Computed values

DFT (PBEsol) predicts that silicon at the bismuth position (Si_Bi) in tetragonal SrZnBiF (space group P4/nmm) (1 in 8) has a substitution energy E_sub of 0.16 eV.

DFT-LDA predicts that a neutral bromine-site vacancy (V_Br) in tetragonal Zn2PBr (space group I-42d) (32-atom cell, from the pure elements) (remark: doubtful: it includes the strain energy of another functional's geometry) has an E_f of 4.03 eV.

r2SCAN meta-GGA gives a neutral Si vacancy (9-fold site) in La2PtSi2 (space group C2/m) (30-atom cell) a near-Fermi-level density of states (DOS, window half-width ≈ 0.4 eV) of 0.647 states/eV per atom.

r2SCAN meta-GGA gives cubic CaYAgAl (110) (space group F-43m) (10.2 Å film) a surface energy per unit area of 0.91 J/m².

HSE06 hybrid DFT gives the (010) surface of Hf2WIrO8 (space group Cmm2) (10.2 Å film) (remark: doubtful: it includes the strain energy of another functional's geometry) a surface energy per unit area of 0.70 J/m².

SevenNet-l3i5 (machine-learned potential) predicts that hexagonal CrIr5 (10-10) (space group P-62m) (4.1 Å film) has a surface energy per unit area of 3.11 J/m².

DFT (PBEsol) predicts that rhombohedral BaRhZn2 (11-20) (space group R3m) (4.4 Å film) has a mean nearest-neighbor separation of 2.603 Å, an extent of the slab's atomic coordinates along the surface normal of 2.581 Å and a shortest nearest-neighbor distance of 2.432 Å.

rVV10 gives NbSe5 (space group Cmcm) (remark: doubtful) a near-Fermi-level density of states (DOS, window half-width ≈ 0.4 eV) of 0.446 states/eV per atom.